Computed values

1. TiMo₂NbC₄ (space group C2/m, monoclinic), (010) surface, slab thickness = 7.7 Å: r2SCAN work function φ 3.9 eV
2. LaNi₄Zn₂ (space group I4/mmm, tetragonal), (101) surface, slab thickness = 11.7 Å: vdW-DF2 work function φ 4.8 eV
3. Au5Ag2 (space group C2/c), (110) surface, 9.3 Å film: BLYP work function φ 4.5 eV
4. Hf₅SnSb₂ (space group I4/mcm, tetragonal), (101) surface, slab thickness = 7.5 Å: vdW-DF-C09 work function φ 3.7 eV